Calculations on Cu2 La2 Ru1 [C2/m, #12] with r2SCAN yield a D(E_F) of 0.73 per eV per atom. With r2SCAN, we obtain for Ta1 W1 [Fd-3m, #227] a reflectance at a wavelength of 450 nm of 52 %, a reflectance at a wavelength of 550 nm of 54 %, a reflectance at a wavelength of 633 nm of 56 % and a reflectance at a wavelength of 650 nm of 56 %. With r2SCAN, we obtain for Ce1 H1 Po1 [P-6m2, #187] a calculated smallest direct band-gap energy E_g,dir of 0.71 eV and a calculated band gap in the presence of spin-orbit coupling of 0.63 eV. Calculations on Co2 Ir1 Ni6 [C2/m, #12] with r2SCAN yield a net magnetic moment μ of 1.02 μ_B/atom. Calculations on Pb4La2O7 [P-1] with r²SCAN+rVV10 yield a C44 of 11.5 GPa, a C55 of 7.6 GPa, a C66 of 28.8 GPa, a C14 of -3.1 GPa, a C15 of -1.1 GPa and a C16 of -11.1 GPa. Calculations on Br6 Li1 Rb2 V1 [C2/m, #12] with r²SCAN+U+rVV10 yield an effective mass m_n* for electrons 2° away from the a axis of 46 m_0. With r2SCAN, we obtain for In2 La1 Sc2 [P4/mbm, #127] an absolute value of eQV_zz/h at the scandium nucleus of 2.52 MHz, a highest zero-field quadrupole resonance frequency of the Sc nuclei of 0.502 MHz, a V_zz(In) of -11.7 ×10²¹ V/m², a quadrupole asymmetry parameter for indium of 0.94, an absolute value of eQV_zz/h at the indium nucleus of 218 MHz and a highest zero-field quadrupole resonance frequency of the In nuclei of 33.6 MHz. Calculations on Ba2 P2 Pd1 [C2/m, #12] with r²SCAN+rVV10 yield a bare intraband plasma frequency ħω_p of 2.00 eV, a smallest principal value of unscreened ħω_p of 0.95 eV, a first (lowest) plasmon energy of 11.41 eV, a solar absorptance of an opaque sample of 63 %, a T_lum (film thickness 10 nm) of 50 % and a spectral extent of optical hyperbolicity of 0.38 eV.